| crystal | symmetry | system | theory | remark | result |
|---|---|---|---|---|---|
| AuTaS2 | P-6m2 | 197Au Mössbauer spectrum | r²SCAN | - | QS(Au) -4.17 mm/s; Au-site Vzz -39.3 ×10²¹ V/m²; gold electric field gradient (EFG) asymmetry parameter 0.00 |
| Ni4Pt | Imma | - | r²SCAN | - | Pt-site Vzz -5.19 ×10²¹ V/m²; platinum electric field gradient (EFG) asymmetry parameter 0.96 |
| palladium(IV) oxide (PdO2) | P-3m1 | - | r²SCAN+rVV10 and r²SCAN | - | hole polaron effective mass 3.6 m₀ |
| Sc4PdAu3 | Pmmm | - | r²SCAN | - | palladium electric field gradient (EFG) asymmetry parameter 0.30 |
| CaAu2Ge2 | I4/mmm | - | r²SCAN | - | Au quadrupolar coupling constant CQ (absolute value) 48.1 MHz; highest Au NQR frequency 24.1 MHz |
| SrIrGe | P63/mmc | - | r²SCAN | - | Ir-site Vzz 13.3 ×10²¹ V/m²; iridium electric field gradient (EFG) asymmetry parameter 0.00 |
| Tl(0001) on KBr(001) (rock salt structure) | - | - | r²SCAN+rVV10 | - | separation between the metal and substrate slabs 3.42 angstrom |
| In0.0625Al0.25Ga0.6875N/InxAl1−xN (x = 0.3125) heterojunction, strained to GaN (0001) | - | - | HSE06 with spin–orbit coupling | this method failed a lab check: barrier for holes | valence-band offset (In0.0625Al0.25Ga0.6875N minus In0.3125Al0.6875N) 0.021 eV |